Computed values

AgCaRh (space group Imma, No. 74) by r2SCAN meta-GGA -> E_form -0.31 eV atom⁻¹
CuGa2Ru (space group P4/mmm, No. 123) by RPA@r²SCAN -> E_form -0.23 eV atom⁻¹
MgZnO2 (space group R-3m) by WC (remark: doubtful: it includes the strain energy of another functional's geometry) -> E_form -2.07 eV atom⁻¹
Mo2Pt3Ni (space group P-6m2) by r2SCAN meta-GGA -> E_form -0.11 eV atom⁻¹